crystal	space group	case	method	computed band gap [eV]
WVC2	Pmm2	+3% biaxial strain in the (001) plane, other dimensions held	revTPSS	0.0
BiAlO3	I4/mcm	on the lattice of YAlO3	HSE06@PBE	2.8